1. unsupported 6-cation-layer (011) slab cleaved from ferroelectric o-ZrO2 (Pca21), c-axis polarization, per 38 Å² cell: 1 extra OH⁻ on the positive side, 1 extra H⁺ on the negative side: HSE06 on r²SCAN+rVV10 geometries (remark: this method missed its lab check; sensitive to the arrangement of H; the k-mesh can miss a band edge) ionisation potential from the bulk valence band maximum at the positively polarised face 8.04 eV, ionization energy from the bulk VBM at the negative polar surface 6.86 eV